Compound	System	Functional	Remark	XPS chemical shift of Ru 3d5/2 from the substrate component [eV]
clean RuAl(110) surface	surface Ru atom (bonded to 6 Al and 4 Ru, and to Si and I of the adsorbate; 0.3 Å above the adsorbate-free surface's top heavy atom) beside reacted SiI4 (split into ISi (on Ru) and 3 × I (on Ru)), adsorption density 1.00 nm⁻²	RPBE ΔSCF on r2SCAN+rVV10 geometries	its lab check passed, but had no case like this; other products may be lower	0.40